First-principles data

1. Cd31RuSe32 (P1): DFT-r2SCAN magnetic moment per atom 0.00 μB per atom
2. Gd5N (R-3m): r2SCAN+rVV10 magnetic moment per atom 1.49 μB per atom
3. Ag3PbS4 (I-42m): r2SCAN+rVV10 magnetic moment per atom 0.00 μB per atom
4. C4Nb4Sc (I4/m): DFT-r2SCAN magnetic moment per atom 0.00 μB per atom